Q: What does DFT (r2SCAN) give for Ba6Ca2Ru3TaO18 (space group P3m1) (remark: has imaginary modes)?
A: The largest imaginary phonon frequency is -66 cm^-1, the max. phonon frequency is 853 cm^-1 and the highest LO phonon frequency at Γ is 852 cm^-1.

Task: estimate the r2SCAN+U result for TaSn2MnO8 (space group No. 65) (remark: has imaginary modes).
Answer: largest imaginary phonon frequency -293 cm^-1 and max. phonon frequency 848 cm^-1

Q: What does DFT (r2SCAN) give for Cu3SbF12 (space group No. 229) (remark: has imaginary modes)?
A: The largest imaginary phonon frequency is -86 cm^-1.

Task: estimate the DFT (r2SCAN) result for BeHgO2 (space group No. 122) (remark: has imaginary modes).
Answer: largest imaginary phonon frequency -38 cm^-1, max. phonon frequency 809 cm^-1 and highest LO phonon frequency at Γ 809 cm^-1